DFT results

| compound | space group | case | method | remark | result | measured |
|---|---|---|---|---|---|---|
| Ag2AlBS4 | I-4 | +0.75% biaxial strain in the (001) plane | optB88-vdW | - | energy relative to the unstrained cell 0.543 meV/atom; mean in-plane stress, positive in tension 0.505 GPa | - |
| Mg₂ZnC₃N₆ | C2/m | P = 16 GPa | r2SCAN | - | volume 9.3 Å³ per atom | - |
| TaBTe | R3̄m | - | HSEsol | - | density of states within about 0.2 eV of the Fermi level 0.175 states/eV per atom | - |
| Mg2BiAsP2 | P1 | - | r2SCAN | - | volume 24.6 Å³ per atom | - |
| La₃Tl₃Se₂STe₃ | Cm | - | PET-OMat-S (machine-learned potential) | - | formation energy -1.32 eV per atom | - |
| RuPtAl₂ | P4/mmm | - | RPA@r2SCAN | doubtful: it includes the strain energy of another functional's geometry | formation energy -0.96 eV per atom | - |
| AgCu₂Ga | P4/mmm | keeping the RhCu₂Ga lattice | PBEsol | doubtful: differences from other cells or methods may come from unequal k-meshes, smearings or other settings | lowest optical phonon at the zone centre (negative if imaginary) 110.6 cm⁻¹ | - |
| V₂MnIr₂Ru | I4mm | - | HISS | - | magnetic moment 1.17 μB per atom | - |
| BaSnV2O8 | P-3m1 | - | PET-OMat-S (machine-learned potential) | - | elastic constant C44 17.89 GPa; Poisson's ratio (Hill average) 0.338; longitudinal speed of sound in a polycrystal 4.906 km/s; transverse speed of sound in a polycrystal 2.426 km/s; elastic Debye temperature 313.9 K | - |
| LaLu2F3At6 | Cm | - | r2SCAN+D3(BJ) | - | formation energy -2.52 eV per atom | - |
| Sn₄SiGe₃ | Cm | - | SCAN | doubtful: it includes the strain energy of another functional's geometry | formation energy 0.09 eV per atom | - |
| ZnGa₂O₄ spinel | - | P = 1.5 GPa | HSE06+BSE | - | refractive index at 589 nm with excitons 1.963 | ZnGa2O4 (spinel, Fd-3m) at ambient pressure: refractive index = 1.936 (single crystal, at 800 nm, ellipsometry) |
| Sc2InAlN4 | P2/m | - | PBE0-1/3 | - | calculated smallest direct gap 4.052 eV | - |
| AlBAs₂ | P4̄m2 | (001)-plane biaxial strain: -0.5% | PBEsol | - | lowest optical phonon at the zone centre (negative if imaginary) 115.5 cm⁻¹; mean lattice thermal conductivity at 300 K 75.93 W/(m K); lattice thermal conductivity across the c axis at 300 K 80.76 W/(m K); lattice thermal conductivity along the c axis at 300 K 66.28 W/(m K); mean lattice thermal conductivity at 300 K with a single isotope of each element 76.97 W/(m K) | - |
| MgCdHg₂Te₄ | P4̄2m | - | PBEsol | - | volume 34.1 Å³ per atom | - |
| W₂InGaO₈ | Imm2 | P = 3 GPa | r2SCAN | - | density of states within about 0.4 eV of the Fermi level 0.438 states/eV per atom | - |